Computed values

At the LDA level, AlC2 in P6/mmm (constrained to the AlB2 lattice) shows a lowest optical phonon at the zone centre (negative if imaginary) of -1091 cm⁻¹.
At the HSE06 level, magnesium metasilicate (MgSiO3) in Ibam ([001], [010] shear strain component = +1.12%) shows a lowest optical phonon at the zone centre (negative if imaginary) of 29.39 cm⁻¹.
At the MACE-MPA-0 (machine-learned potential) level, Ba3Sr3As4P2 in P-62m shows a lowest optical phonon at the zone centre (negative if imaginary) of 71.08 cm⁻¹.
According to PET-OMat-S (machine-learned potential), AgCu2Sn in Amm2 has a lowest optical phonon at the zone centre (negative if imaginary) of 47.91 cm⁻¹.
According to PBEsol, ReB2-type ruthenium diboride (+2% axial strain along [0001] at fixed cross-section) has a lowest optical phonon at the zone centre (negative if imaginary) of 173.6 cm⁻¹.
At the PET-OMAD-S (machine-learned potential) level, V2GeSn in Pmm2 shows a lowest optical phonon at the zone centre (negative if imaginary) of -128.0 cm⁻¹.
At the PBEsol level, Li2ZnSiSe2S2 in C2 shows a lowest optical phonon at the zone centre (negative if imaginary) of 76.50 cm⁻¹, a mean electronic relative permittivity of 5.257 and a long-wavelength refractive index (mean over directions) of 2.293.
At the PET-OMAD-S+D3(BJ) (machine-learned potential) level, SrBi2O4 in C2/m ((100) biaxial strain, ε = -0.75%) shows a lowest optical phonon at the zone centre (negative if imaginary) of 42.83 cm⁻¹.
According to PBEsol, TiIrAuCu in Pmmm has a lowest optical phonon at the zone centre (negative if imaginary) of 89.49 cm⁻¹.
According to vdW-DF3-opt1, beta-PbO2 in P42/mnm (-1.2% biaxial strain in the (100) plane) has a lowest optical phonon at the zone centre (negative if imaginary) of 83.50 cm⁻¹.
According to PBEsol, beta-moly disilicide has a lowest optical phonon at the zone centre (negative if imaginary) of 193.4 cm⁻¹.
According to SevenNet-l3i5 (machine-learned potential), MgFe2SiP in I4mm (constrained to the CdFe2SiP lattice) has a lowest optical phonon at the zone centre (negative if imaginary) of 150.7 cm⁻¹.
According to PET-OMat-S (machine-learned potential), AuAl3P4 in P3m1 has a lowest optical phonon at the zone centre (negative if imaginary) of 51.38 cm⁻¹.
According to MACE-MPA-0 (machine-learned potential), Ba2SrZr3O9 in P3m1 has a lowest optical phonon at the zone centre (negative if imaginary) of -105.2 cm⁻¹.
According to modified Tersoff (force field), elemental silicon (Si) in Ia-3 (uniaxial strain ε = -1.5% along [001]) has a lowest optical phonon at the zone centre (negative if imaginary) of 106.5 cm⁻¹.
At the PET-OMat-S (machine-learned potential) level, WRuAl2 in Amm2 shows a lowest optical phonon at the zone centre (negative if imaginary) of 58.98 cm⁻¹.